First-principles data

CaCu7O12 (#204), neutral carbon in an interstitial position, 40-atom cell, from the pure elements by GGA-PBEsol → formation energy -0.97 eV
Cu2Ga2LaMg (#12), neutral vacant lanthanum site, 24-atom cell, from the pure elements by optPBE-vdW (remark: doubtful: it includes the strain energy of another functional's geometry) → formation energy 3.43 eV
NaPoSe2 (#141), neutral vacant sodium site, 32-atom cell, from the pure elements by GGA-PBEsol (remark: doubtful) → formation energy 2.28 eV
Pt5SSe9 (P3m1), neutral Se vacancy (site 7 of 9), 45-atom cell, from the pure elements by r2SCAN+D3(BJ) → formation energy 2.05 eV
AuBi2Ni (#164), neutral gold antisite on the nickel site, 36-atom cell, from the pure elements by PET-OMat-S (machine-learned potential) → formation energy 0.13 eV
AuCuSi2Y2 (#187), neutral vacant copper site, 24-atom cell, from the pure elements by r2SCAN meta-GGA → formation energy 1.25 eV
Ga3RhSr (#107), neutral vacant rhodium site, 25-atom cell, from the pure elements by SevenNet-0 (machine-learned potential) → formation energy 1.50 eV
Co7Mo3NbW2 (#160), neutral cobalt antisite on the niobium site, 52-atom cell, from the pure elements by BEEF-vdW (remark: doubtful: it includes the strain energy of another functional's geometry) → formation energy 0.71 eV
C6NbTa3V2 (#156), neutral vacant carbon site (site 6 of 6), 48-atom cell, from the pure elements by GGA-PBEsol → formation energy -0.06 eV
CoIrLaSi2 (#119), neutral silicon antisite on the cobalt site, 25-atom cell, from the pure elements by optB86b-vdW (remark: doubtful: it includes the strain energy of another functional's geometry) → formation energy 1.33 eV
C6NbZr5 (#12), neutral vacant carbon site (site 2 of 2), 36-atom cell, from the pure elements by MS0 (remark: doubtful: it includes the strain energy of another functional's geometry) → formation energy 0.83 eV
LuNaO8Pd6 (#200), neutral vacant oxygen site, 32-atom cell, from the pure elements by MACE-MPA-0 (machine-learned potential) → formation energy 3.05 eV